Simulation summary

According to DFT-r2SCAN, a (111) film of Cu3Sn (about 9 Å thick) has a density of states within about 0.2 eV of the Fermi level of 0.406 states/eV per atom.